r2SCAN+rVV10 gives a surface Zn atom (bonded to 3 O, and to N of the adsorbate; 0.1 Å above the adsorbate-free surface's top heavy atom) beside the adsorbed product of the step SiMe3(NMe2) → SiMe3* + NMe2* on clean wurtzite ZnO(10-10) (adsorbate coverage of 0.75 per nm²) (remark: the product may have lower forms) a shortest Zn–O bond of 1.94 Å, a maximum Zn–O bond length of 2.01 Å and a bond length between surface Zn and adsorbate N of 2.05 Å.